When the model's only O atom bonded to two Si and one Ti in the amorphous SiO2 in a stack of a-HfO2/a-SiO2 MIM structure (TiN(001) electrodes, added O dose of 1.7 × 10¹⁴ atoms/cm²) is calculated with PBEsol on r2SCAN geometries (remark: atoms' shifts narrowly missed their lab check; one small model of the interface; the shift's zero is unsure by a few tenths of an eV; includes this model's interface dipole), the initial-state O 1s binding-energy shift (relative to the mean line 3 to 5.5 Å from the metal in the amorphous HfO2) is 0.66 eV.
We ran r2SCAN on an O atom (bonded to 1 Ga and 2 Zn; 3.08 Å from the defect) at an O vacancy holding one H (charge +1; as H on metal; the missing O was bonded to 2 In and 1 Zn; nearest metals In at 1.9 Å, In at 2.2 Å, Zn at 3.0 Å, Ga at 3.2 Å and In at 3.7 Å) in In-Ga-Zn oxide (amorphous, 3:1:1 metal atomic ratio) (remark: not checked against measurements; a learned potential made the glass; includes a lasting rearrangement of the glass; without the cell's charged background, about 0.2 eV higher per unit of positive charge; with the core hole its sign may differ) and found that its initial-state O 1s binding-energy shift (relative to its element's mean in the defect-free film) is 0.11 eV and its initial-state O 1s binding-energy shift (relative to the same atom without the defect) is 0.23 eV.
When an O atom (bonded to 2 In and 1 Ga; 3.84 Å from the defect) at an O vacancy (charge 0; the missing O was bonded to 4 In; nearest metals In at 2.0 Å, In at 2.1 Å, In at 2.5 Å, In at 2.5 Å and Ga at 3.5 Å) in amorphous InGaZnO4 of low density (5.53 g/cm³) is calculated with r2SCAN (remark: not checked against measurements; a learned potential made the glass; with the core hole its sign may differ), the initial-state O 1s binding-energy shift (relative to its element's mean in the defect-free film) is 0.18 eV and the initial-state O 1s binding-energy shift (relative to the same atom without the defect) is -0.21 eV.
When an O atom (neighbours Ga at 1.97 Å (which has 3 O), Zn at 2.01 Å (4 O), In at 2.15 Å (4 O), In at 2.32 Å (6 O); 2.5 Å from the defect) at an O vacancy (charge 0; the missing O was bonded to 1 In, 1 Ga and 1 Zn; nearest metals Ga at 1.5 Å, Zn at 1.6 Å, In at 2.2 Å, Zn at 3.3 Å and Zn at 3.4 Å) in amorphous In-Ga-Zn oxide (In:Ga:Zn = 2:1:2) is calculated with r2SCAN (remark: not checked against measurements; a learned potential made the glass; with the core hole its sign may differ), the initial-state O 1s binding-energy shift (relative to its element's mean in the defect-free film) is 0.36 eV and the initial-state O 1s binding-energy shift (relative to the same atom without the defect) is 0.27 eV.